First-principles data

HSE06 gives Sn7O8 in P21/c, #14 a theoretical energy band gap of 1.37 eV.